DFT results

- LaZrN2 (space group R-3m), C at the N position, 1 of 14 replaced: r²SCAN cell parameter a 3.399 angstrom, c-axis length 17.70 angstrom, avg. dopant–NN distance (3 neighbors) 2.317 angstrom, ΔV/V (per-atom volumes) 0.891 %
- RaMnTeO6 (space group P312), neutral Xe interstitial, calculated in a cell of 27 atoms: sX-LDA calculated width of the largest electronic gap close to EF 1.040 eV, calculated ε(lowest unoccupied) − ε(highest occupied) 1.040 eV, total spin magnetic moment of the cell 9 μ_B, largest on-site spin moment 3.670 μ_B
- Cu2Pd4AuSn (space group Amm2): mBEEF (remark: doubtful: it includes the strain energy of another functional's geometry) alloy formation enthalpy from the P-6m2 parent compounds Cu6AuSn and Pd6AuSn -100.6 meV/atom
- Ti5Se4 (space group I4/m), Cr at the Ti position (7-fold site), 1 of 15 replaced: r2SCAN+rVV10 average DOS within approximately ±0.4 eV of the Fermi level 0.677 states/eV per atom